Simulation summary

gallium zinc oxide (amorphous, 2 Ga per 1 Zn), Ga atom (bonded to 4 O; 3.34 Å from the defect) at an O vacancy (charge 0; the missing O was bonded to 3 Ga; nearest metals Ga at 1.4 Å, Ga at 2.2 Å, Ga at 2.8 Å, Zn at 3.3 Å and Ga at 3.3 Å) by r²SCAN (remark: not checked against measurements; a learned potential made the glass; with the core hole its sign may differ) => initial-state ΔBE(Ga 1s) vs. the Ga mean in the defect-free film 0.31 eV, initial-state Ga 1s core-level binding energy shift relative to the same atom in the defect-free structure 0.15 eV